Calculated properties

Formula & Case & Functional & Remark & Standard-state Gibbs free energy change (25 °C) [kJ/mol] \\
\hline
aqueous conversion of [Hf(C4H4O4)(OH)2(H2O)2] (octahedral, singlet, ligand bound by 2 carboxyl O) to [Hf(C4H4O4)(OH)2(H2O)3] (pentagonal bipyramidal, singlet, ligand bound by 2 carboxyl O) & balanced by liquid water; ligand, in any protonation state: succinate & ωB97M-V/SMD//B3LYP-D4 with no outer waters & not checked against measurements & 20.2 \\
aqueous conversion of [Sc(NH2O)(H2O)5]²⁺ (distorted pentagonal bipyramidal, singlet, ligand bound by 1 O on N and 1 amine N) to [Sc(NH2O)(H2O)6]²⁺ (dodecahedral, singlet, ligand bound by 1 O on N and 1 amine N) & balanced by liquid water; ligand, in any protonation state: hydroxylamine & LC-ωPBE-D3(BJ)/SMD//B3LYP-D4 with no outer waters & not checked against measurements & 18.1 \\
aqueous conversion of [InI2(H2O)4]⁺ (distorted octahedral, singlet) to [InI2(H2O)3]⁺ (trigonal bipyramidal, singlet) & atom balance closed with H2O(liq) & LC-ωPBE-D3(BJ)/SMD//B3LYP-D4 with no outer waters & not checked against measurements & 7.3 \\
the aqueous conversion of [Bi(C4H5O6)(H2O)7]²⁺ (square antiprismatic, singlet, ligand bound by 1 carboxyl O, protonated at alcohol O ×2 and carboxyl O) to [Bi(C4H5O6)(H2O)5]²⁺ (pentagonal bipyramidal, singlet, ligand bound by 1 alcohol OH and 1 carboxyl O, protonated at alcohol O, carboxyl O and coordinated alcohol O) & balanced by liquid water; ligand, in any protonation state: L-tartrate & r2SCAN-D4/SMD//B3LYP-D4 with no outer waters & not checked against measurements & 16.6 \\
aqueous conversion of [RuO2(C3H3O4)(OH)(H2O)] (trigonal bipyramidal, triplet, ligand bound by 1 carboxyl O, protonated at carboxyl O) to [RuO2(C3H3O4)(OH)(H2O)] (trigonal bipyramidal, singlet, ligand bound by 1 carboxyl O, protonated at carboxyl O) & ligand, in any protonation state: malonate & LC-ωPBE-D3(BJ)/SMD//B3LYP-D4 with no outer waters & not checked against measurements & 18.4 \\
aqueous conversion of [GaF3(OH)(H2O)]⁻ (trigonal bipyramidal, singlet) to [GaF3(OH)(H2O)2]⁻ (octahedral, singlet) & atom balance closed with H2O(liq) & LC-ωPBE-D3(BJ)/SMD//B3LYP-D4 with no outer waters & not checked against measurements & 29.3 \\
aqueous conversion of [Bi(C2H6NO)(C2H8NO)(H2O)4]³⁺ (pentagonal bipyramidal, singlet, ligand bound by 1 alcohol O, 1 alcohol OH and 1 amine N, protonated at amine N and coordinated alcohol O) to [Bi(C2H7NO)(C2H8NO)(OH)(H2O)3]³⁺ (octahedral, singlet, ligand bound by 1 alcohol O and 1 alcohol OH, protonated at amine N ×2 and coordinated alcohol O) & balanced by liquid water; ligand, in any protonation state: ethanolamine & ωB97M-V/SMD//B3LYP-D4 with 12 explicit outer waters and a learned potential's vibrations & not checked against measurements; unsure by about 10 kJ/mol & 7.0 \\
aqueous conversion of [Pb(CH2N5)(OH)(H2O)3] (square pyramidal, singlet, ligand bound by 1 ring N) to [Pb(CH2N5)(OH)(H2O)4] (pentagonal pyramidal, singlet, ligand bound by 1 ring N) & balanced by liquid water; ligand, in any protonation state: 5-aminotetrazolate & ωB97M-V/SMD//B3LYP-D4 with 12 explicit outer waters and a learned potential's vibrations & not checked against measurements; unsure by about 10 kJ/mol & 8.0 \\
aqueous conversion of [Bi(C2H7NO)(OH)(H2O)3]²⁺ (pentagonal pyramidal, singlet, ligand bound by 1 alcohol OH and 1 amine N, protonated at coordinated alcohol O) to [Bi(C2H6NO)(H2O)5]²⁺ (pentagonal bipyramidal, singlet, ligand bound by 1 alcohol O and 1 amine N) & balanced by liquid water; ligand, in any protonation state: ethanolamine & LC-ωPBE-D3(BJ)/SMD//B3LYP-D4 with no outer waters & not checked against measurements & 10.9 \\
aqueous conversion of [Ce(C2O4)2(H2O)5] (capped square antiprismatic, singlet, ligand bound by 4 carboxyl O) to [Ce(C2O4)2(H2O)3] (capped trigonal prismatic, singlet, ligand bound by 4 carboxyl O) & balanced by liquid water; ligand, in any protonation state: oxalate & ωB97M-V/SMD//B3LYP-D4 with no outer waters & not checked against measurements & 2.9 \\
the aqueous conversion of [Ba(NO3)(OH)(H2O)7] (roughly tricapped trigonal prismatic, singlet, ligand bound by 1 O) to [Ba(NO3)(OH)(H2O)6] (dodecahedral, singlet, ligand bound by 1 O) & balanced by liquid water; ligand, in any protonation state: nitrate & LC-ωPBE-D3(BJ)/SMD//B3LYP-D4 with no outer waters & not checked against measurements & -2.7 \\
aqueous conversion of [La(C3H2O4)(OH)(H2O)6] (distorted dodecahedral, singlet, ligand bound by 1 carboxyl O) to [La(C3H2O4)(OH)(H2O)3] (octahedral, singlet, ligand bound by 2 carboxyl O) & balanced by liquid water; ligand, in any protonation state: malonate & r2SCAN-D4/SMD//B3LYP-D4 with no outer waters & not checked against measurements & 6.3 \\
aqueous conversion of [Sn(C6H4O2)2(H2O)2] (distorted octahedral, singlet, ligand bound by 4 phenolic O) to [Sn(C6H4O2)(C6H5O2)(OH)(H2O)2] (octahedral, singlet, ligand bound by 3 phenolic O, protonated at phenolic O) & balanced by liquid water; ligand, in any protonation state: catecholate & LC-ωPBE-D3(BJ)/SMD//B3LYP-D4 with no outer waters & not checked against measurements & 17.6 \\
aqueous conversion of [Fe(C4H5NO4)(H2O)3]⁺ (distorted octahedral, sextet, ligand bound by 1 amine N and 2 carboxyl O) to [Fe(C4H5NO4)(H2O)3]⁺ (octahedral, sextet, ligand bound by 1 amine N and 2 carboxyl O) & ligand, in any protonation state: iminodiacetate & ωB97M-V/SMD//B3LYP-D4 with no outer waters & not checked against measurements & -0.3 \\
aqueous conversion of [Co(H3SiO4)2(H2O)4]⁺ (octahedral, singlet, ligand bound by 2 O, protonated at O ×6) to [Co(H3SiO4)2(H2O)4]⁺ (octahedral, quintet, ligand bound by 2 O, protonated at O ×6) & ligand, in any protonation state: silicate & PBE0-D3(BJ)/SMD//B3LYP-D4 with no outer waters & not checked against measurements & -32.9 \\
aqueous conversion of [La(C4H5O6)(H2O)7]²⁺ (square antiprismatic, singlet, ligand bound by 1 carboxyl O, protonated at alcohol O ×2 and carboxyl O) to [La(C4H5O6)(H2O)5]²⁺ (square antiprismatic, singlet, ligand bound by 2 alcohol OH and 1 carboxyl O, protonated at carboxyl O and coordinated alcohol O ×2) & balanced by liquid water; ligand, in any protonation state: L-tartrate & LC-ωPBE-D3(BJ)/SMD//B3LYP-D4 with no outer waters & not checked against measurements & -11.6 \\
aqueous conversion of [Mn(CH2N5)(OH)(H2O)4] (distorted octahedral, sextet, ligand bound by 1 ring N) to [Mn(CH2N5)(OH)(H2O)3] (trigonal bipyramidal, sextet, ligand bound by 1 ring N) & balanced by liquid water; ligand, in any protonation state: 5-aminotetrazolate & r2SCAN-D4/SMD//B3LYP-D4 with no outer waters & not checked against measurements & -7.6 \\
aqueous conversion of [Fe(C10H13N2O8)(H2O)] (distorted octahedral, sextet, ligand bound by 2 amine N and 3 carboxyl O, protonated at carboxyl O) to [Fe(C10H13N2O8)] (octahedral, sextet, ligand bound by 2 amine N and 4 carboxyl O, protonated at carboxyl O) & balanced by liquid water; ligand, in any protonation state: ethylenediaminetetraacetate & r2SCAN-D4/SMD//B3LYP-D4 with no outer waters & not checked against measurements & -2.4 \\
aqueous conversion of [Mg(C6H6O7)(H2O)3] (octahedral, singlet, ligand bound by 1 alcohol OH and 2 carboxyl O, protonated at carboxyl O and coordinated alcohol O) to [Mg(C6H6O7)(H2O)5] (octahedral, singlet, ligand bound by 1 carboxyl O, protonated at alcohol O and carboxyl O) & balanced by liquid water; ligand, in any protonation state: citrate & ωB97M-V/SMD//B3LYP-D4 with 12 explicit outer waters and a learned potential's vibrations & not checked against measurements; unsure by about 10 kJ/mol & 2.0 \\
aqueous conversion of [ScCl(H2O)5]²⁺ (octahedral, singlet) to [ScCl(H2O)7]²⁺ (square antiprismatic, singlet) & atom balance closed with H2O(liq) & PBE0-D3(BJ)/SMD//B3LYP-D4 with no outer waters & not checked against measurements & 29.2 \\
the aqueous conversion of [Cu(C8H4O4)(H2O)2]⁻ (T-shaped, singlet, ligand bound by 1 carboxyl O) to [Cu(C8H4O4)(H2O)3]⁻ (tetrahedral, singlet, ligand bound by 1 carboxyl O) & balanced by liquid water; ligand, in any protonation state: phthalate & ωB97M-V/SMD//B3LYP-D4 with 12 explicit outer waters and a learned potential's vibrations & not checked against measurements; unsure by about 10 kJ/mol & 10.0 \\
aqueous conversion of [Ge(C2O4)2(OH)(H2O)]⁻ (octahedral, singlet, ligand bound by 4 carboxyl O) to [Ge(C2O4)2(OH)]⁻ (trigonal bipyramidal, singlet, ligand bound by 4 carboxyl O) & balanced by liquid water; ligand, in any protonation state: oxalate & ωB97M-V/SMD//B3LYP-D4 with no outer waters & not checked against measurements & 10.9 \\
aqueous conversion of [Bi(CH3N5)2(OH)2(H2O)]⁺ (roughly square pyramidal, singlet, ligand bound by 2 ring N, protonated at ring N ×2) to [Bi(CH2N5)(CH3N5)(OH)(H2O)3]⁺ (octahedral, singlet, ligand bound by 2 ring N, protonated at ring N) & balanced by liquid water; ligand, in any protonation state: 5-aminotetrazolate & ωB97M-V/SMD//B3LYP-D4 with no outer waters & not checked against measurements & 10.1 \\
aqueous conversion of [FeBr(H2O)5]⁺ (octahedral, quintet) to [FeBr(H2O)4]⁺ (trigonal bipyramidal, quintet) & atom balance closed with H2O(liq) & LC-ωPBE-D3(BJ)/SMD//B3LYP-D4 with no outer waters & not checked against measurements & 5.1 \\
aqueous conversion of [MoO2(C3H2O4)(C3H3O4)(OH)]²⁻ (distorted octahedral, singlet, ligand bound by 3 carboxyl O, protonated at carboxyl O) to [MoO2(C3H2O4)2]²⁻ (octahedral, singlet, ligand bound by 4 carboxyl O) & balanced by liquid water; ligand, in any protonation state: malonate & LC-ωPBE-D3(BJ)/SMD//B3LYP-D4 with no outer waters & not checked against measurements & -10.0 \\
the aqueous conversion of [Co(C7H4O3)(H2O)4] (octahedral, quartet, ligand bound by 1 carboxyl O and 1 phenolic O) to [Co(C7H4O3)(H2O)5] (octahedral, quartet, ligand bound by 1 carboxyl O) & balanced by liquid water; ligand, in any protonation state: salicylate & r2SCAN-D4/SMD//B3LYP-D4 with no outer waters & not checked against measurements & 29.7 \\